Calculated properties

Within HSE, Sn3PS4Cl3 [R3, #146] is found to have a calculated band gap of 3.1 eV.
Zr3Au2Zn7 [R-3m] was studied in r²SCAN, where its electrons per atom (filled shells, Zr 4d) equals 3.5, its band centre from the Fermi level (filled shells, Zr 4d) equals -1.72 eV, its electrons per atom (filled shells, Au 5d) equals 9.7, its band centre from the Fermi level (filled shells, Au 5d) equals -5.25 eV, its electrons per atom (filled shells, Zn 3d) equals 10 and its band centre from the Fermi level (filled shells, Zn 3d) equals -7.48 eV.
Ti2ZrSc3N6 [C2/m, #12] was studied in r²SCAN, where its interband ε2 (0.5 eV) equals 11, its interband ε2 (0.75 eV) equals 3.3, its interband ε2 (1 eV) equals 4.5, its interband ε2 (1.25 eV) equals 3.7, its interband ε2 (1.5 eV) equals 2.7 and its interband ε2 (2 eV) equals 1.7.
PuK3Rb3Br8 [R-3m, #166] was studied in HSE, where its calculated least direct gap equals 1.31 eV.
Zr2Co3Sn [P63/mmc] was studied in r²SCAN, where its wavelength (dip in reflectance) equals 620 nm and its reflectance (dip in reflectance) equals 53 %.
Sn4Sr3BaO12 [Pm, #6] was studied in r²SCAN, where its mean electron effective mass equals 0.33 electron masses.
LaFe2Al8 [Pbam] was studied in r²SCAN, where its mean Bader charge (La) equals 1.21 e, its mean Bader charge (Fe) equals -3.97 e and its mean Bader charge (Al) equals 0.84 e.
Within HSE, CuAg4Cl8 [C2/m, #12] is found to have a calculated gap of one spin of 1.41 eV.
Ni9MnSb2 [P4/mmm, #123] was studied in r²SCAN, where its quadrupole coupling size (Sb) equals 32.9 MHz and its highest NQR line (Sb) equals 9.86 MHz.
TlCdRhCl6 [P312] was studied in r2SCAN+rVV10, where its volume equals 28 Å³ per atom.
Within r2SCAN+rVV10, PdBa4As [P2/m, #10] is found to have an elastic constant (C44) of 6.2 GPa, an elastic constant (C55) of 4.5 GPa, an elastic constant (C66) of 4.2 GPa, an elastic constant (C15) of 1.8 GPa, an elastic constant (C25) of -2.0 GPa and an elastic constant (C35) of -3.7 GPa.
Y6CrGe2S14 [P1] was studied in r²SCAN, where its field gradient Vzz (Cr) equals -6.13 ×10²¹ V/m², its field gradient's asymmetry (Cr) equals 0.16, its quadrupole coupling size (Cr) equals 22.2 MHz and its highest NQR line (Cr) equals 11.2 MHz.
Within r²SCAN, In3AgRh2La3 [P-62m, #189] is found to have a volume of 24 Å³ per atom.
SrY2Mg [P4mm] was studied in r²SCAN, where its states at the Fermi level per eV per atom of its element (Sr 4d) equals 0.97 and its states at the Fermi level per eV per atom of its element (Y 4d) equals 0.92.
Within r²SCAN, FeMo2W [Cmmm, #65] is found to have a volume of 15 Å³ per atom.
CdCu2SiSe2S2 [C2, #5] was studied in r²SCAN, where its bulk over shear modulus equals 2.60, its longitudinal sound speed equals 4.77 km/s, its transverse sound speed equals 2.41 km/s, its mean sound speed equals 2.70 km/s, its Debye temperature equals 293 K and its minimum lattice thermal conductivity equals 0.71 W/(m K).
AlScSr2Se5 [Cmc2_1, #36] was studied in r2SCAN+SOC, where its valence spin splitting equals 0.00 meV, its valence spin splitting coefficient α equals 0.06 eV Å and its conduction spin splitting equals 0.00 meV.
Within r²SCAN, GaNi4Ge3 [Cm, #8] is found to have a bulk modulus of 154 GPa.
ScNaCs2Sb2 [Ibam, #72] was studied in r2SCAN+rVV10, where its calculated least direct gap equals 1.38 eV and its calculated band gap with spin-orbit coupling equals 1.29 eV.
Within r²SCAN, TcP3 [Pnma, #62] is found to have a hole mass (along a) of 0.81 m_e, a hole mass (along c) of 1.0 m_e and a hole mass (along b) of 1.4 m_e.
ScTiNi4 [F-43m] was studied in r²SCAN, where its plasma frequency equals 3.25 eV, its rms Fermi velocity equals 2.51 ×10⁵ m/s and its resistivity times mean free path equals 12.7 ×10⁻¹⁶ Ω m².
FeCaKCl5 [C2/c, #15] was studied in r2SCAN+U+rVV10, where its net magnetic moment equals 0.0 μB per atom.
Within r²SCAN, Ga3Zn4Sr2Si [P-4m2, #115] is found to have an interband ε2 (0.5 eV) of 62, an interband ε2 (0.75 eV) of 36, an interband ε2 (1 eV) of 22, an interband ε2 (1.25 eV) of 17, an interband ε2 (1.5 eV) of 16 and an interband ε2 (2 eV) of 13.
Within r²SCAN, Ce2NiGa12 [P4/nbm] is found to have a formation energy of -0.4 eV per atom.